Computed values

We ran HSE06 on r²SCAN+rVV10 geometries on wurtzite AlN co-doped with Sr (25% of cation sites) and Sn (25% of cation sites) (stress-free, one quasi-random Al24Sr12Sn12N48 cell, uniform polarization reversal through the layered hexagonal structure) and found that its calculated energy gap (at the transition state) is 1.3 eV.

When atomic site-swapping disorder in orthorhombic Co₂Si (Pnma, No. 62) (long-range order parameter 0.91, where 1 is ordered and 0 random, begun with parallel moments) is calculated with LDA on PBEsol geometries (remark: any ferromagnetism of this host is weak, and may not be real), the density of states at the Fermi level is 0.87 states/(eV atom) and the E − E_perfect per atom is 0.061 eV atom⁻¹.

We ran BEEF-vdW on rev-vdW-DF2 geometries on an ordered monolayer of the phosphonic acid C4H11O3P (R-PO(OH)2 → RPO3H* + ½ H2, R = butyl) on bare θ-TaN(0001), ending in Ta (4.48 molecules per nm², 1 per cell) (remark: not checked against measurements) and found that its bare-surface work function Φ_0 is 5.26 eV.

We ran HSE06 on r²SCAN geometries on an H atom (neighbours Zn at 1.73 Å (which has 3 O), Zn at 1.77 Å (3 O); nearest O at 2.54 and 2.66 Å) at an O vacancy holding one H (charge -1; as H on metal; the missing O was bonded to 1 In and 2 Zn; nearest metals Zn at 1.7 Å, In at 1.9 Å, Zn at 2.0 Å, Zn at 3.1 Å and Zn at 3.4 Å) in non-crystalline In-Zn oxide of metal composition In:Zn = 1:1 (remark: such values missed their lab check, which had only other elements; a learned potential made the glass; it may ionize in a larger cell; metals trap two of the electrons, and in HSE06 such forms are almost never as stable as charge +1) and found that its ²H quadrupole coupling constant C_Q is 0.048 MHz and its η_Q is 0.41.

When a TiO₂/ZrO₂ superlattice (anatase structure, (100) orientation) (2 and 2 cation planes in turn, stress-free, space group P2/c, the ideal anatase cell's axes, single domain at 0 K and fixed strain) is calculated with PBEsol (remark: the same calculation in r2SCAN+rVV10 missed its lab check), the relative permittivity perpendicular to the layers, evaluated between ±1 MV/cm is 27.8, the ΔP_⊥ at an out-of-plane field of 1 MV/cm is 2.37 μC/cm² and the energy-storage density W at E = 1 MV/cm (E ⊥ layers) is 1.19 J/cm³.

When Ru adatom overlayer on Al/Ru-terminated RuAl(110) (1.01 nm² cell) is calculated with rev-vdW-DF2 (remark: lies above a mixture of thinner and denser layers in rev-vdW-DF2), the work function at an adsorbate density of 3.9 nm⁻² is 4.76 eV, the Δq_Bader per adsorbate (mean, negative for electron gain) at 3.9 nm⁻² is -0.30 e, the work function at an adsorbate density of 9.9 nm⁻² is 4.93 eV, the Δq_Bader per adsorbate (mean, negative for electron gain) at 9.9 nm⁻² is -0.29 e, the work function at an adsorbate density of 11.8 nm⁻² is 5.11 eV and the Δq_Bader per adsorbate (mean, negative for electron gain) at 11.8 nm⁻² is -0.31 e.

When the product complex of the gas-phase ligand exchange RhCl3 + Al(N(CH3)2)3 → Rh(N(CH3)2)Cl2 + Al(N(CH3)2)2Cl (singlet) is calculated with ωB97X-D3(BJ) (remark: a ground state's spin is unsure), the ΔS(298 K, 1 bar) relative to separated reactants is -197.0 J/(mol K).

We ran r²SCAN on HSE06 geometries on the C self-interstitial paired with a B substitutional (Cᵢ–B(C)) in cubic C (Fd3̄m, No. 227) (charge 0, spin 1/2, about Cs symmetry) and found that its total boron spin population is 0.00 electrons and its total carbon spin population is 1.00 electrons.

We ran ωB97X-D3(BJ) on gaseous SiClF(CH3)2 and found that its dipole moment μ is 2.49 D.

We ran r²SCAN molecular dynamics on the recoil ejection of SiH from the surface of H/Si(111) with one H atop every surface Si atom (kick 50° from the outward normal at a random open azimuth to the group SiH as a whole, which has 3 Si-Si bonds to the surface and whose Si lies 1.50 Å below the highest atom, 1.15 nm² cell at 0 K, one trajectory after a recoil of 10.3 eV) and found that its restoring force on the SiH group at t = 117.46 fs is 1.06 eV/Å, its restoring force on the SiH group at t = 156.97 fs is 0.12 eV/Å and its restoring force on the SiH group at t = 212.06 fs is 0.14 eV/Å.

We ran r2SCAN on an Y-on-La substitution paired with a Sr-on-La substitution (Y(La)–Sr(La)) in hexagonal La₂O₃ (charge -1) and found that its Bader charge of one La atom 4.3 Å from the defect center is 2.08 e, its Bader charge of one O atom 4.3 Å from the defect center is -1.45 e and its Bader charge of one O atom 4.5 Å from the defect center is -1.45 e.

When layered hexagonal (held flat) AlN with In on 8.33% of the cation sites and Gd on 8.33% of the cation sites (stress-free, one quasi-random Al40In4Gd4N48 cell) is calculated with r2SCAN (remark: not checked against measurements), the energy difference from the wurtzite phase, E − E_wurtzite is 288.1 meV per formula unit.

When C trapped at a vacancy of Si in RhSi (Pnma) (C next to 5 Rh, including the vacancy's formation, C taken from diamond, removed Si referred to the pure element) is calculated with RPBE on rescaled r²SCAN geometries (remark: not checked against measurements), the solution energy without ZPE correction is 4.01 eV.

We ran r2SCAN on an O atom (bonded to 3 In; 2.64 Å from the defect) at an O vacancy (charge +2; the missing O was bonded to 2 In and 1 Ga; nearest metals Ga at 2.0 Å, In at 2.0 Å, In at 2.5 Å, In at 3.4 Å and In at 3.4 Å) in non-crystalline In-Ga oxide of metal composition In:Ga = 2:1 (remark: such values missed their lab check; a learned potential made the glass) and found that its ¹⁷O NMR quadrupolar coupling parameter C_Q is 4.54 MHz and its η_Q is 0.47.

When an Os-on-Si substitution (Os(Si)) in orthorhombic TiSi₂ (Fddd, No. 70) (rich limits set by the pure elements or spontaneous vacancies, ignoring other compounds) is calculated with RPBE on r²SCAN geometries (remark: not checked against measurements), the Os impurity formation energy in the Ti-rich limit, referenced to bulk Os is 0.71 eV and the Os impurity formation energy in the Si-rich limit, referenced to bulk Os is 1.48 eV.

We ran PBEsol on HSE06 geometries on Ta on Al's site in alpha-Al2O3 (R-3c) (charge -1, spin 3/2, about C3 symmetry) and found that its total aluminum spin population is 0.18 electrons, its total oxygen spin population is 0.89 electrons and its total tantalum spin population is 1.94 electrons.

We ran HSE06 (relaxed in HSE06) on vacant O site in amorphous In–Sn–Zn oxide (In:Sn:Zn = 3:1:2) (Fermi level at the conduction band minimum, against ½O2) (remark: a learned potential made the glass; not checked against measurements) and found that its formation energy spread (1σ) over sites at charge +2 is 0.53 eV.

When an Ir-on-Ga substitution (Ir(Ga)) in monoclinic Ga₂O₃ (charge +1, spin 1/2, on the Ga site with 6 O at a mean 2.00 Å, about Cs symmetry, nucleus: O with 2 Ga at 1.86 to 1.98 Å and 1 Ir at 1.99 Å, 1.99 Å from the atom with the most spin, mean of 2 alike) is calculated with HSE06, the isotropic part of the ¹⁷O hyperfine tensor is -5.76 MHz, the A_dip(¹⁷O) (A∥ = A_iso + 2A_dip) is -7.31 MHz, the ¹⁷O quadrupolar coupling constant C_Q is 6.11 MHz, the quadrupolar asymmetry parameter η_Q is 0.69, the site spin magnetisation (Voronoi-cell integration) is 0.038 electrons and the s-projected spin magnetization within the atom's PAW sphere is 0.001 electrons.

We ran RPBE//rev-vdW-DF2 on the reaction Ti(CH3)Cl3* → Ti(CH3)Cl2* + Cl* on Al-terminated Al3Ti(110) precovered with 17.1 H per nm² (1.4 nm² cell) (remark: the search may have missed a lower arrangement of the layer; any barrier to entering the layer is left out) and found that its transition-state energy referenced to the vapour-phase reactant is 0.16 eV.

We ran r²SCAN+rVV10 on an m-ZrO₂ (1̄11) slab in vacuum (P21/c, 6 cation layers) (bare, doped with 1 Nb for Zr and 1 N for O per 44 Å² cell, dopants in the middle layers) (remark: not checked against measurements) and found that its nearest Nb–N separation is 1.97 angstrom and its average change in bond vectors far from the dopants is 0.01 angstrom.

When a random O atom in non-crystalline Ga-Zn oxide of metal composition Ga:Zn = 1:5 (defect-free) is calculated with r²SCAN with half a core hole (remark: such values missed their lab check; a learned potential made the glass), the photon energy at which the O K-edge absorption cross-section rises to 0.25 Mb (mean of 56 sites, 1 eV broadening, calibrated on the experimental ZnO peak) is 532.18 eV, the minimum O K-edge absorption onset over 56 sites (cross-section threshold 0.25 Mb, 1 eV broadening, calibrated to the measured ZnO peak) is 531.26 eV, the highest O K-edge XAS onset energy among 56 sites (at a cross section of 0.25 Mb, broadened by 1 eV, aligned to the experimental ZnO peak) is 532.94 eV, the 1σ scatter of the O K-edge XAS onset over 56 sites is 0.34 eV, the average O K-edge NEXAFS onset energy (3 sites each bonded to 2 Ga and 1 Zn, 0.25 Mb cross-section criterion, 1 eV broadening, aligned using the experimental ZnO peak) is 532.59 eV and the average O K-edge NEXAFS onset energy (6 sites each bonded to 1 Ga and 2 Zn, 0.25 Mb cross-section criterion, 1 eV broadening, aligned using the experimental ZnO peak) is 532.16 eV.

When the reaction MoH2Cp2* → MoH2(cyclo[CCHCHCHCH])(Cp)* + H* on Mo(321) precovered with 10.8 H per nm² (1.67 nm² cell) is calculated with rev-vdW-DF2 (remark: this method missed its lab check on clean surfaces' barriers), the transition-state energy referenced to the vapour-phase reactant is -2.77 eV and the E_TS(covered) − E_TS(clean), both relative to the gas phase is 1.40 eV.

We ran one-shot HSE06 on r²SCAN+rVV10 orbitals and geometries on a free-standing (010) slab of polar orthorhombic (Pca21) Hf₀.₅Zr₀.₅O₂ with 4 cation layers (polar axis c, Hf and Zr in alternate planes, with 2 H2O taken up on each face per 27 Å² cell) (remark: not checked against measurements) and found that its ΔE vs. bulk m-phase (P21/c) and free H₂O at 0 K is 39.6 meV per cation.

When vacancy-mediated migration of vanadium in tetragonal NbAl₃ (I4/mmm, No. 139) (on Al's site, paired with a vacancy of Al) is calculated with r2SCAN, the QTAIM (Bader) net atomic charge of V at the saddle point is 0.46 e, the magnetic moment of V at the transition state is 1.21 μB, the saddle-point relaxation volume is -0.9 Å3, the shortest V-Al interatomic distance at the saddle point is 2.69 angstrom and the shortest V-Nb interatomic distance at the saddle point is 2.76 angstrom.